clean rutile SnO₂(110) slab, ordered monolayer of the amine C4H11N (R-NH2 → RNH2*, R = butyl), Γ = 2.33 molecules nm⁻², 1/cell; rev-vdW-DF2 (remark: not checked against measurements; sensitive to the slab's thickness); energy change per molecule on reaction of the gas with the uncoated surface (negative if energy is released) -2.14 eV; SAM formation energy per area vs the unfunctionalized surface and gas-phase precursor (favorable when negative) -5.0 eV/nm²
pristine RuAl(110), ordered monolayer of the alkyne C14H26 (R-C≡CH → RCC* + ½ H2, R = dodecyl), Γ = 3.19 molecules nm⁻², 2/cell; optB88-vdW on rev-vdW-DF2 geometries (remark: not checked against measurements; r2SCAN+rVV10's magnetism here may be an artefact); energy change per molecule on reaction of the gas with the uncoated surface (negative if energy is released) -3.30 eV
uncoated hexagonal La₂O₃ (0001), ordered monolayer of the phosphonic acid C8H19O3P (R-PO(OH)2 → RPO3H* + H*, R = octyl, H* on a surface anion), Γ = 3.74 molecules nm⁻², 2/cell; rev-vdW-DF2 (remark: not checked against measurements; protons moved, so the layer isn't quite the equation's product; includes a rearrangement of the surface); energy change per molecule on reaction of the gas with the uncoated surface (negative if energy is released) -4.07 eV; SAM formation energy per area vs the unfunctionalized surface and gas-phase precursor (favorable when negative) -15.2 eV/nm²
(111) face of bare rhodium, ordered monolayer of the carboxylic acid C13H23F3O2 (R-COOH → RCOO* + ½ H2, R = 12,12,12-trifluorododecyl), Γ = 3.22 molecules nm⁻², 1/cell; BEEF-vdW on rev-vdW-DF2 geometries (remark: not checked against measurements); energy change per molecule on reaction of the gas with the uncoated surface (negative if energy is released) -1.42 eV; φ (uncoated substrate) 5.37 eV
bare α-Al2O3(1-102), ordered monolayer of the sulfonic acid C8H18O3S (R-SO3H → RSO3* + H*, R = octyl, H* on a surface anion), 2.74 molecules per nm², 2 per cell; rev-vdW-DF2 (remark: not checked against measurements); energy change per molecule on reaction of the gas with the uncoated surface (negative if energy is released) -3.89 eV; SAM formation energy per area vs the unfunctionalized surface and gas-phase precursor (favorable when negative) -10.6 eV/nm²
pristine AlN(101̄0), ordered monolayer of the phosphonic acid C12H11O3P (R-PO(OH)2 → RPO3H* + H*, R = biphenyl-4-yl, H* on a surface anion), Γ = 2.59 molecules nm⁻², 2/cell; r2SCAN+rVV10 on rev-vdW-DF2 geometries (remark: not checked against measurements; protons moved, so the layer isn't quite the equation's product); energy change per molecule on reaction of the gas with the uncoated surface (negative if energy is released) -7.35 eV
bare tetragonal SrTiO3(001), SrO-ended, ordered monolayer of the amine C8H19N (R-NH2 → RNH2*, R = octyl), 3.3 molecules per nm², 1 per cell; r2SCAN+rVV10 on rev-vdW-DF2 geometries (remark: not checked against measurements); energy change per molecule on reaction of the gas with the uncoated surface (negative if energy is released) -1.39 eV
bare CoSi2(111), ending in a Si-Co-Si trilayer, ordered monolayer of the amine C12H27N (R-NH2 → RNH2*, R = dodecyl), Γ = 3.28 molecules nm⁻², 2/cell; BEEF-vdW on rev-vdW-DF2 geometries (remark: not checked against measurements); energy change per molecule on reaction of the gas with the uncoated surface (negative if energy is released) -1.28 eV; φ (uncoated substrate) 5.37 eV